Computed values

- AlHgKF₆ (P-31c): r²SCAN + spin-orbit coupling spin-splitting energy ΔE (VB) 0.00 meV, valence-band linear Rashba/Dresselhaus spin-splitting coefficient 0.00 eV Å, conduction band spin-splitting energy 0.00 meV, conduction band spin splitting parameter α_c 0.00 eV Å
- Ti₄C₃P (R-3m): r2SCAN Fermi-level density of states 0.22 per eV per atom